{"formula": "Cd3 Se1 Te4 Zn2", "sg": "F222", "case": "Sb_Te (next to 2 Cd and 2 Zn), 1/12 substitution", "xc": "PET-OMat-S+D3(BJ) (machine-learned potential)", "ΔE_sub [eV]": 1.35}
{"formula": "ZrNb3V8", "sg": "P3m1", "case": "Ta substituting for V (site 2 of 4), 1 in 24", "xc": "PBEsol", "ΔE_sub [eV]": 0.19}
{"formula": "Hg3 S1 Te2", "sg": "C2", "case": "I_Te, 1/8 substitution", "xc": "vdW-DF2", "remark": "doubtful: it includes the strain energy of another functional's geometry", "ΔE_sub [eV]": -0.29}
{"formula": "Al1 In3 N6 Sc2", "sg": "Pmm2", "case": "O_N (site 4 of 6), 1/12 substitution", "xc": "HSE06", "ΔE_sub [eV]": -1.64}
{"formula": "Ba2 O9 V3", "sg": "P2₁", "case": "W_V (site 2 of 3), 1/6 substitution", "xc": "PBEsol", "ΔE_sub [eV]": 1.18}
{"formula": "ScPd6Sb", "sg": "P4/mmm", "case": "As substituting for Sb, 1 in 4", "xc": "r²SCAN+SOC", "remark": "doubtful: it includes the strain energy of another functional's geometry", "ΔE_sub [eV]": 0.91}
{"formula": "Ba2 Bi1 Hg1 Sb1", "sg": "Cmc2₁", "case": "Se_Sb, 1/6 substitution", "xc": "PBEsol", "remark": "doubtful", "ΔE_sub [eV]": -1.41}
{"formula": "Heusler ScPd₂In", "sg": "Fm3̄m", "case": "Ni_Pd, 1/16 substitution", "xc": "optB88-vdW", "remark": "doubtful: it includes the strain energy of another functional's geometry", "ΔE_sub [eV]": 0.80}
{"formula": "BaIrGe", "sg": "P213", "case": "Cs substituting for Ba, 1 in 8", "xc": "PBEsol", "ΔE_sub [eV]": 2.04}
{"formula": "Al5 Ni1 Y1", "sg": "P4/mmm", "case": "Sc_Y, 1/4 substitution", "xc": "PBEsol", "ΔE_sub [eV]": -0.04}
{"formula": "As7 Re3", "sg": "Im3̄m", "case": "Sn_As (next to 1 As and 3 Re), 1/28 substitution", "xc": "PBEsol", "ΔE_sub [eV]": -0.15}
{"formula": "C1 Mg1 Sc1 Zr2", "sg": "P4/mmm", "case": "Si_C, 1/6 substitution", "xc": "HSE06", "ΔE_sub [eV]": 2.26}
{"formula": "Hf1 S6 Ta1 Zr1", "case": "As_S (next to 1 Hf and 2 Zr) in a sheet, 1/18 substitution", "xc": "HSE06", "remark": "doubtful: it includes the strain energy of another functional's geometry", "ΔE_sub [eV]": 2.00}
{"formula": "Ba2 Sn3 Zn6", "sg": "P31m", "case": "La_Ba, 1/6 substitution", "xc": "HSE06", "ΔE_sub [eV]": -0.39}
{"formula": "CdHg3STe3", "sg": "Pmm2", "case": "Ga substituting for Cd, 1 in 4", "xc": "LDA", "remark": "doubtful: it includes the strain energy of another functional's geometry", "ΔE_sub [eV]": 0.51}
{"formula": "Cu2 Ga1 La2", "sg": "C2/m", "case": "Ag_Cu, 1/14 substitution", "xc": "HSE06", "remark": "doubtful: it includes the strain energy of another functional's geometry", "ΔE_sub [eV]": -0.09}
{"formula": "beta-Mn-type Mo₃Al₂C", "case": "Ag_Mo, 1/12 substitution", "xc": "r²SCAN", "ΔE_sub [eV]": 1.91}
{"formula": "calcium orthostannate", "sg": "Pbam", "case": "Sr_Ca, 1/8 substitution", "xc": "MS1", "remark": "doubtful: it includes the strain energy of another functional's geometry", "ΔE_sub [eV]": 0.56}
{"formula": "MgCd2Zn4S7", "sg": "Cm", "case": "As substituting for S (site 6 of 7), 1 in 14", "xc": "r²SCAN", "ΔE_sub [eV]": 2.83}
{"formula": "Ge7 Si5 Sn2", "sg": "P1", "case": "As_Ge (site 2 of 7), 1/14 substitution", "xc": "LDA", "remark": "doubtful: it includes the strain energy of another functional's geometry", "ΔE_sub [eV]": 0.36}
{"formula": "B20 RuGe", "sg": "P2₁3", "case": "Sn_Ru, 1/16 substitution", "xc": "r²SCAN", "ΔE_sub [eV]": 2.62}
{"formula": "cubic indium germanate", "case": "Sc_In, 1/8 substitution", "xc": "HSE06", "remark": "doubtful: it includes the strain energy of another functional's geometry", "ΔE_sub [eV]": -5.33}
{"formula": "chalcopyrite CuBS₂", "case": "Br_S, 1/16 substitution", "xc": "SevenNet-l3i5 (machine-learned potential)", "ΔE_sub [eV]": 0.97}
{"formula": "La2Zn3Al6", "sg": "P31m", "case": "Hf substituting for La, 1 in 6", "xc": "OFR2", "remark": "doubtful: it includes the strain energy of another functional's geometry", "ΔE_sub [eV]": 2.05}